Simulation summary

AMSET (r2SCAN's bands fitted to HSE06's, with spin-orbit coupling) gives molybdenum sulfoselenide (MoSeS) (space group R3m) (temperature: 300, bands: hse06, carriers: holes, doping: 19) an inverse hole lifetime due to polar phonons in the impurity-free crystal at 300 K of 2.0 per ps and a Seebeck coefficient calculated with AMSET at 300 K and a hole concentration of 10¹⁹ cm⁻³ of 284 μV K⁻¹.
r2SCAN predicts that B<sub>2</sub>O<sub>6</sub>PbRa<sub>2</sub> (space group C2/m) (temperature: 300, carriers: holes, doping: 19) has an inverse hole lifetime due to polar phonons in the impurity-free crystal at 300 K of 313.1 per ps, a deformation potential E<sub>def</sub> of the valence band of 1.6 eV, a clamped-ion permittivity ε<sub>∞</sub> used for AMSET transport calculations of 3.7, a static dielectric constant used in AMSET of 18.6, a ħω_po of 39 meV and a longitudinal modulus used as AMSET input of 116 GPa.